DFT results

Q: What does DFT (PBEsol) give for SiGe3 (space group P-4m2)?
A: The elastic Debye temperature is 395.5 K.

Q: What does PET-OMat-S (machine-learned potential) give for ordered Cs2Sb1.5As1.5 (space group #8)?
A: The elastic Debye temperature is 103.9 K.

Q: What does MACE-MPA-0 (machine-learned potential) give for ordered PbCdSe0.5S1.5 (space group #139)?
A: The elastic Debye temperature is 216.3 K.

Task: estimate the DFT (PBE) result for ordered In0.5Ga0.25Al0.25Sb (space group #8) (remark: doubtful).
Answer: elastic Debye temperature 215.8 K

Task: estimate the SevenNet-l3i5 (machine-learned potential) result for Ge2HfSiN4O2 (space group #1).
Answer: elastic Debye temperature 396.5 K

Task: estimate the DFT (PBEsol) result for manganese magnesium carbide (Mn3MgC) (space group #221) (remark: doubtful).
Answer: elastic Debye temperature 512.0 K

Task: estimate the PET-OMat-S (machine-learned potential) result for ordered In0.5Ga0.5P0.25As0.75 (space group #25).
Answer: elastic Debye temperature 279.1 K

Task: estimate the MACE-MPA-0 (machine-learned potential) result for ordered PbSe0.125S0.375Te0.5 (space group #166).
Answer: elastic Debye temperature 175.7 K

Q: What does DFT (PBEsol) give for Sn2SiGe3 (space group #156)?
A: The elastic Debye temperature is 297.9 K.

Q: What does SevenNet-l3i5 (machine-learned potential) give for ordered CdHf0.5Ti0.5O3 (space group #146)?
A: The elastic Debye temperature is 424.5 K.

Q: What does DFT-LDA give for tin lead sulfide (SnPbS2) (space group #123)?
A: The elastic Debye temperature is 258.2 K.

Q: What does PET-OMat-S (machine-learned potential) give for cobalt platinum silicide (CoPt2Si6) (space group #71)?
A: The elastic Debye temperature is 276.8 K.

Task: estimate the DFT (PBEsol) result for ordered Cd0.75Hg0.25Te (space group #215).
Answer: elastic Debye temperature 153.4 K

Task: estimate the PET-OMAD-S (machine-learned potential) result for PbCsBrCl2 perovskite (space group #123).
Answer: elastic Debye temperature 129.0 K

Q: What does PET-OMat-S (machine-learned potential) give for Na3SbSe2S2 (space group #42)?
A: The elastic Debye temperature is 182.2 K.

Task: estimate the DFT (PBE) result for ordered Zn0.25Cd0.75O (space group #221).
Answer: elastic Debye temperature 357.3 K

Q: What does PET-OMat-S (machine-learned potential) give for In4Ga4As4BiSb3 (space group R3m)?
A: The elastic Debye temperature is 226.9 K.

Q: What does PET-OMAD-S (machine-learned potential) give for Sn3SbAs2 (space group #71)?
A: The elastic Debye temperature is 222.2 K.

Q: What does EAM (force field) give for TaW (space group Pm-3m)?
A: The elastic Debye temperature is 311.1 K.

Q: What does rigid-ion Morse (force field) give for BaSrSnTiO6 (space group F-43m)?
A: The elastic Debye temperature is 537.4 K.

Task: estimate the DFT (PBE) result for K2AgBi intermetallic (space group #63).
Answer: elastic Debye temperature 134.4 K

Task: estimate the PET-MAD-S 1.6 (machine-learned potential) result for Li2AgIn2 intermetallic (space group #160).
Answer: elastic Debye temperature 207.9 K

Q: What does DFT (PBE) give for titanium tin selenide (TiSnSe4) (space group #74)?
A: The elastic Debye temperature is 202.3 K.

Task: estimate the MACE-MPA-0 (machine-learned potential) result for molybdenum tungsten oxide (Mo2WO9) (space group #65).
Answer: elastic Debye temperature 586.7 K

Q: What does rigid-ion Morse (force field) give for Li4SiO4 (space group #63)?
A: The elastic Debye temperature is 684.4 K.

Task: estimate the Stillinger-Weber (force field) result for ordered ZnS0.25Se0.25Te0.5 (space group #25).
Answer: elastic Debye temperature 285.0 K

Q: What does DFT (PBE) give for BaAlBTiO6 (space group R3)?
A: The elastic Debye temperature is 342.5 K.

Q: What does vdW-DF-C09 give for ordered K0.5Na0.5ZnF3 (space group #225)?
A: The elastic Debye temperature is 445.4 K.

Q: What does DFT (PBEsol) give for Li2TaNbO6 (space group R3)?
A: The elastic Debye temperature is 544.8 K.

Q: What does DFT (PBE) give for SnGe2O6 (space group #5)?
A: The elastic Debye temperature is 263.6 K.

Task: estimate the PET-OMat-S (machine-learned potential) result for niobium tungsten zirconium silicide (NbW2ZrSi4) (space group #6).
Answer: elastic Debye temperature 426.8 K

Task: estimate the PET-OMat-S+D3(BJ) (machine-learned potential) result for Al6P2As3Sb (space group Cm).
Answer: elastic Debye temperature 389.6 K